r²SCAN run on CeNi2Sn2 (I4/mmm, #139) finished: reflectivity at 450 nm = 39 %, reflectivity at 550 nm = 35 %, reflectivity at 633 nm = 41 %, reflectivity at 650 nm = 43 %
r²SCAN run on Mg3Pd4In4 (Immm, #71) finished: reflectivity at 450 nm = 66 %, reflectivity at 550 nm = 69 %, reflectivity at 633 nm = 72 %, reflectivity at 650 nm = 73 %
r²SCAN+rVV10 run on Zr2TiTe6 (C2/m, #12) finished: reflectivity at 450 nm = 31 %, reflectivity at 550 nm = 30 %, reflectivity at 633 nm = 40 %, reflectivity at 650 nm = 42 %
r²SCAN+rVV10 run on ZrTeS (P6_3mc, #186) finished: reflectivity at 450 nm = 26 %, reflectivity at 550 nm = 36 %, reflectivity at 633 nm = 50 %, reflectivity at 650 nm = 52 %
r²SCAN run on Pd2Al3 (I4/mmm, #139) finished: reflectivity at 450 nm = 54 %, reflectivity at 550 nm = 57 %, reflectivity at 633 nm = 54 %, reflectivity at 650 nm = 52 %
r²SCAN run on NiCuZn (Imm2) finished: reflectivity at 450 nm = 54 %, reflectivity at 550 nm = 60 %, reflectivity at 633 nm = 64 %, reflectivity at 650 nm = 65 %
r²SCAN run on Au2ZnSn2 (P2_1/m, #11) finished: reflectivity at 450 nm = 74 %, reflectivity at 550 nm = 76 %, reflectivity at 633 nm = 81 %, reflectivity at 650 nm = 81 %
r²SCAN run on Ni4Ga3Si (R3, #146) finished: reflectivity at 450 nm = 49 %, reflectivity at 550 nm = 53 %, reflectivity at 633 nm = 56 %, reflectivity at 650 nm = 56 %
r²SCAN run on YAg7Al5 (Imm2, #44) finished: reflectivity at 450 nm = 60 %, reflectivity at 550 nm = 61 %, reflectivity at 633 nm = 61 %, reflectivity at 650 nm = 61 %
r²SCAN run on LaNiSb3 (Pbcm, #57) finished: reflectivity at 450 nm = 47 %, reflectivity at 550 nm = 51 %, reflectivity at 633 nm = 53 %, reflectivity at 650 nm = 54 %
r²SCAN run on PrPdCd (P-62m, #189) finished: reflectivity at 450 nm = 44 %, reflectivity at 550 nm = 54 %, reflectivity at 633 nm = 55 %, reflectivity at 650 nm = 55 %
r²SCAN run on Ti3AgC (Cmcm, #63) finished: reflectivity at 450 nm = 42 %, reflectivity at 550 nm = 48 %, reflectivity at 633 nm = 51 %, reflectivity at 650 nm = 52 %